Calculated properties

compound	system	functional	remark	result
thermal ALD of TiSi2 on Si-terminated C54-TiSi2(111) from Ti(N(CH3)2)2Cl2, then SiH4, then H2	doses: 10 Pa for 2 s then 100 Pa for 10 s then 100 Pa for 10 s, with 5 s purges	a mean-field microkinetic model on optB88-vdW//rev-vdW-DF2 (worse than guessing on published processes)	this model missed its lab check; growth from the precursor alone may be false; the model has no sink for the precursor's carbon, so any that stays limits growth; some by-products' volatility is assumed; saturation is unsure, as dense layers rebuild the surface; no growth of TiSi2, with solid SiC favoured; that may be false, as this functional puts deposition too far uphill; the precursor alone deposits more if its residues can form a compound	net number of Si atoms deposited per unit area per cycle at 300 °C 0.046 atoms/nm²; net number of Ti atoms deposited per unit area per cycle at 300 °C 0.023 atoms/nm²
subsurface interstitial N under the Mo/Si-terminated tetragonal MoSi2(110) surface	1.9 N atoms/nm², most stable site 2.15 to 4.3 Å deep	BEEF-vdW on rescaled rev-vdW-DF2 geometries	the same calculation in rev-vdW-DF2 missed its lab check on pure metals	nitrogen absorption energy (gas reference: NH$_3$ minus 3/2 H$_2$, negative for exothermic uptake) 3.58 eV; ΔE relative to on-surface N 3.93 eV
the reaction Si(CH3)2(OC(CH3)(CHC(CH3)(O)))* → acac* + Si(CH3)2* on Pt(111)	acac: acetylacetonate	r²SCAN+rVV10//rev-vdW-DF2	the same calculation in rev-vdW-DF2 missed its lab check	forward barrier E$_a$,fwd, referenced to the adsorbed reactant 0.83 eV
gaseous WO2(OtBu)2	name: bis(tert-butoxo)dioxotungsten	r²SCAN-D4//ωB97X-D3(BJ)	not checked against measurements	vertical IP 9.53 eV; adiabatic IP 9.35 eV; adiabatic electron affinity (EA_a) 0.60 eV; anion VDE 1.68 eV